VRe$_4$C$_3$ [P$\bar{6}$m2, no. 187] | DFT-r2SCAN | shear modulus: 244 GPa | Young's modulus: 605 GPa
Fe$_7$AlB$_6$ [P$\bar{1}$, no. 2] | DFT-r2SCAN | largest atomic moment: 2.89 μB | magnetisation: 1.37 T | size of the spin polarisation at Fermi level: 34 % | lead of parallel spins over the best other order: 18 meV per magnetic atom
Ti$_5$Nb$_4$Pt$_6$B$_{18}$ (0001) surface [P$\bar{3}$m1, no. 164] | DFT-r2SCAN | surface energy: 1.54 J/m2
MgPt$_2$O$_4$(OH)F [P6$_3$/m, no. 176] | DFT-r2SCAN | shear modulus: 25 GPa | Young's modulus: 64 GPa
LaNi$_3$Ge$_3$ (105) surface [P4/nmm, no. 129], NM calculation | DFT-r2SCAN | surface energy: 1.01 J/m2
ZnBe$_4$Se$_5$ [I$\bar{4}$, no. 82] | r2SCAN+rVV10 | bulk modulus: 78 GPa
ScRhO$_3$ [P2$_1$/c, no. 14] | DFT-r2SCAN | shear modulus: 81 GPa | Young's modulus: 215 GPa
TiSn$_3$O$_8$ [Cmmm, no. 65] | DFT-HSE06 | theoretical band gap: 3.71 eV
Ni$_4$Pt$_7$ [P$\bar{1}$, no. 2] | DFT-r2SCAN | bulk modulus: 228 GPa
ZnGaPS [Pmn21] | DFT-r2SCAN | theoretical band gap: 2.21 eV
BaSr$_2$BiI$_2$Br [P4/mmm, no. 123] | DFT-r2SCAN | net magnetic moment: 0.00 μB/atom
Pd$_4$PtBi$_3$Sb [P6$_3$/mmc, no. 194] | r2SCAN+rVV10 | theoretical band gap: 0.00 eV
Na$_2$Li$_2$ZnTeO$_6$ [C2/m, no. 12] | DFT-r2SCAN | theoretical least direct gap: 2.89 eV
Ba2AlTaO6 [Fm-3m], (100) surface | DFT-r2SCAN | surface energy: 1.31 J/m2
LaMn$_7$Pt$_{24}$ [Pm$\bar{3}$m, no. 221] | DFT-r2SCAN | net magnetic moment: 1.02 μB/atom
CsCaYTe$_3$ (101) surface [P2$_1$/m, no. 11] | HSE06, as a correction to r2SCAN+rVV10 | ionisation energy by HSE06: 4.68 eV | electron affinity by HSE06 at the most stable face: 2.69 eV
Al$_2$TaS$_6$ (21$\bar{3}$0) surface [P$\bar{3}$1m, no. 162] | r2SCAN+D4 | surface energy: 0.22 J/m2
Ni$_6$RuZn (101) surface [I4$_1$/amd, no. 141] | DFT-r2SCAN | surface energy: 2.35 J/m2
GaTi2VO8 [Pc] | r2SCAN+rVV10 | theoretical band gap: 2.22 eV
Mg$_2$Zr$_5$Ta$_2$N$_{10}$ (0001) surface [R$\bar{3}$m, no. 166] | DFT-r2SCAN | work function: 5.06 eV
NaLa(CN$_2$)$_2$ [I422, no. 97] | r2SCAN+U, at the excited state's structure | depth of Ce³⁺'s 5d level below the conduction band: 0.26 eV
orthorhombic calcium stannate | r2SCAN (on a learned potential's structures, which DFT didn't relax again where its forces were small, with any size correction from that potential's own relaxations) | migration barrier for interstitial Cu along the easiest path: 0.53 eV
Na$_3$Be$_2$ZnP$_3$ [Cmcm, no. 63] | DFT-HSE06 | theoretical least direct gap: 2.34 eV
Al$_2$Ge$_5$O$_{13}$ [P2/m, no. 10] | G0W0 with the Wannier-Mott model (from r2SCAN) (remark: with the binding by the Wannier-Mott model) | theoretical optical gap by G0W0 and the Bethe-Salpeter equation: 4.76 eV | energy of the lowest direct exciton by G0W0 and the Bethe-Salpeter equation: 4.76 eV